At the r2SCAN+rVV10 with HSE06 band edges level, Fm-3m CaTe(100) on F-43m CdS(110) shows a valence offset (film less substrate) of 1.04 eV and a conduction offset (film less substrate) of 0.95 eV.
At the r2SCAN+rVV10 level, HfC(100) deposited on AgInS2(110) shows a shortest distance across of 2.21 Å and an interface dipole of -1.20 eV.
According to r2SCAN+rVV10, Ta2C(01-11) deposited on Sn2S3(001) (remark: this method failed a lab check: work of separation) has a work of separation of 1.99 J/m².
At the HSE06 with spin–orbit coupling level, an Al0.625Ga0.375As0.875P0.125/Al0.6875Ga0.3125As heterostructure, pseudomorphic on Al0.6875Ga0.3125As(001) shows an electron barrier from the first layer into the second of 0.030 eV, a hole barrier from the first layer into the second of 0.005 eV, a theoretical first layer's gap of 1.933 eV and a theoretical second layer's gap of 1.968 eV.